First-principles data

Q: What does r2SCAN+rVV10 give for a surface Cu atom (bonded to 9 Cu, and to Si of the adsorbate; level with the adsorbate-free surface's top heavy atom) beside the adsorbed product of the step SiH4 → SiH3* + H* on bare Cu(111) (coverage 1.14 per nm²) (remark: the product may have lower forms)?
A: The shortest Cu–Cu bond length is 2.48 Å, the longest Cu–Cu bond length is 2.57 Å and the interatomic distance of the Cu-Si bond (substrate to adsorbate) is 2.40 Å.